Calculated properties

Crystal, Space group, Functional, Remark, Heat of formation [eV per atom], experiment
AlBN2, #187, DFT (LDA), -, -0.74, -
Pt4SSeTe6, #6, DFT (LDA), doubtful: it includes the strain energy of another functional's geometry, -0.28, -
Nb4ZrN5, #139, DFT (PBE), doubtful: it includes the strain energy of another functional's geometry, -1.15, -
MoRuPt4Si6, Pm, RPBE, doubtful: it includes the strain energy of another functional's geometry, -0.55, -
PtTiSi2, #31, PET-MAD-S 1.6 (machine-learned potential), -, -0.59, -
MnCdTe2, #122, DFT (PBE), not the ground state, -0.28, -
η-Sn4Au, #68, PET-MAD-S 1.6 (machine-learned potential), -, 0.03, "Sn4Au (η, Aea2): formation enthalpy = -38.7 kJ/mol (273 K)"
GeBi3InTe7, #156, rev-vdW-DF2, -, -0.20, -